DFT results

cubic BN (space group No. 216), sulfur on the nitrogen site next to carbon on the nitrogen site, Cs-symmetric defect, net charge 0
functional: HSE06 at r²SCAN's lattice
mean distance from C to 4 B neighbours (for the defect's C): 1.554 Å